Simulation summary

Crystal; Space group; Method; Remark; Result
monoclinic LiGdHfO₄; P2₁/m, No. 11; r2SCAN meta-GGA; -; volume 13 Å³ per atom
Er2Mo4Mn3B6; R-3m; r2SCAN meta-GGA; 4f moments left out; "largest atomic moment 3.59 μB; magnetisation 0.00 T; size of the spin polarisation at Fermi level 0.00 %; lead of parallel spins over the best other order -45 meV per magnetic atom"
orthorhombic Cs₄CuAu₃Ge₄S₁₆; Cmmm, No. 65; r2SCAN meta-GGA; -; formation energy -0.6 eV per atom
Ba2(AsO4)F; C2/m; r2SCAN meta-GGA; -; magnetic moment 0.0 μB per atom